crystal, space group, theory, E_f [eV per atom]
hexagonal Ru3Hf3GeSi2, P-62m, r2SCAN meta-GGA, -0.9
orthorhombic TaLiRb2Te4, Fddd, r2SCAN+rVV10, -0.9
monoclinic URb2O2I4, C2/m, r2SCAN+rVV10, -2.0
PbIrBr6, C2/m, r2SCAN+rVV10, -0.5
Fe2ScOsO8, Cmmm, r2SCAN+U, -1.9
tetragonal AgPt4, I4/mmm, r2SCAN meta-GGA, 0.0
trigonal PuU2Rb3O9, P3m1, r2SCAN+U, -3.0
orthorhombic RuNi4W, Cmmm, r2SCAN meta-GGA, 0.0
triclinic Tl2SbCl3F2, P-1, r2SCAN+rVV10, -1.6
orthorhombic ThAgRbS3, Cmcm, r2SCAN+rVV10, -1.6
RhAu4, I4/m, r2SCAN meta-GGA, 0.1
NaSrNpCl6, P-31c, r2SCAN+U, -2.4
rhombohedral Rh3MnY2, R-3m, r2SCAN meta-GGA, -0.7
MgSn2, I41/amd, r2SCAN meta-GGA, 0.0
MoPd2Zn, P4/mmm, r2SCAN meta-GGA, -0.3
Y2MgAg, Fm-3m, r2SCAN meta-GGA, -0.2
trigonal InBaIO6, P312, r2SCAN meta-GGA, -1.5
triclinic Mn8TaSc3, P1, r2SCAN meta-GGA, -0.1
orthorhombic AlRu2Sc6, Immm, r2SCAN meta-GGA, -0.4
tetragonal BiGa4Au3Ba2, P-4m2, r2SCAN meta-GGA, -0.6
BaMgAu4Sn2, R-3m, r2SCAN meta-GGA, -0.5
Mg2MoCo5B2, P4/mbm, r2SCAN meta-GGA, -0.1
hexagonal Zn2Cu3Mg, P63/mmc, r2SCAN meta-GGA, -0.1
trigonal IrSnBiO6, P-31c, r2SCAN meta-GGA, -1.2
Y12Ni6Pt, Im-3, r2SCAN meta-GGA, -0.3
Fe3B2, P4/mbm, r2SCAN meta-GGA, -0.3
monoclinic OsPm2LiO6, P21/c, r2SCAN meta-GGA, -2.7
orthorhombic Al2BaSi2, Cmcm, r2SCAN meta-GGA, -0.3
Na3Pr(BO3)2, P21/c, r2SCAN meta-GGA, -2.6
cubic GaNd3, Pm-3m, r2SCAN meta-GGA, -0.3
hexagonal Sn6Ag3Sr2, P-62m, r2SCAN meta-GGA, -0.2
monoclinic Pd3SrBa7, Cm, r2SCAN+rVV10, -0.3